Calculated properties

L12 Mn3Ge (Pm-3m) (-2% biaxial strain in the (001) plane) was studied in HSE06, where its net magnetic moment equals 3.2 μB per atom. Measurements on unstrained Mn3Ge (D0_22, I4/mmm) find a saturation moment per atom of 0.23 μB (298 K, composition Mn3.4Ge).

AlNi₄Sb (F4̄3m) was studied in LDA, where its volume equals 12 Å³ per atom.

Within PBEsol, CuAuZnPbSe₄ (I4̄) (on the lattice of CuAuZnGeSe4) is found to have a density of states within about 0.2 eV of the Fermi level of 0.288 states/eV per atom.

Ru₃Al₅ (P2/m) was studied in vdW-DF2, where its volume equals 17 Å³ per atom.

Within MACE-MPA-0 (machine-learned potential), SrMgBeN₂ (I4mm) is found to have a volume of 15 Å³ per atom.

Within r2SCAN, TaNb3Ni2 (Amm2) (-2.4% biaxial strain in the (100) plane) (remark: without LO-TO splitting) is found to have a highest zone-center phonon frequency of 267 cm⁻¹.

CsGaTe₂ (C2/c) (on the lattice of CsGaSe2) was studied in r2SCAN, where its theoretical smallest direct gap equals 1.563 eV.

Sc₃CoIn₂ (P4/mmm) (+2.4% biaxial strain in the (110) plane) was studied in PBEsol, where its strain normal to the (110) plane equals -1.897 %.